DFT results

Calculations on a surface Si atom (bonded to F and 2 Si, and to F of the adsorbate; 1.5 Å below the adsorbate-free surface's top heavy atom; one of 2 alike) beside reacted SF6 (split into F4S (with no bond to the surface) and 2 × F (on Si)) on Si(100)-(2×1), with one F on each dimer atom (coverage 0.85 per nm²) with HSE06 ΔSCF on r2SCAN+rVV10 geometries (remark: its lab check passed, but had no case like this; other products may be lower) yield an EB(Si 2p3/2) (adsorbate-free surface E_vac = 0, calibrated to one experimental line) of 107.93 eV and a Si 2p3/2 chemical shift referenced to the substrate's own Si 2p3/2 line of 2.21 eV.
Calculations on a surface Si atom (bonded to 3 N, and to N of the adsorbate; 0.2 Å below the adsorbate-free surface's top heavy atom) beside reacted SiH2(NEt2)2 (split into C8H21N2Si (on N and Si) and H (on Si)) on pristine (0001) facet of β-phase Si₃N₄ (coverage 0.67 per nm²) with r2SCAN ΔSCF on r2SCAN+rVV10 geometries (remark: its lab check passed, but had no case like this; the surface is metastable, as it has a lower form; other products may be lower) yield an EB(Si 2p3/2) (adsorbate-free surface E_vac = 0, calibrated to one experimental line) of 107.09 eV, a Si 2p3/2 chemical shift referenced to the substrate's own Si 2p3/2 line of 0.28 eV, a Si 2p3/2 CLS in the initial-state approximation, relative to the substrate peak of 0.35 eV and a final-state (screening) contribution to the Si 2p3/2 binding energy shift from the substrate line of -0.07 eV.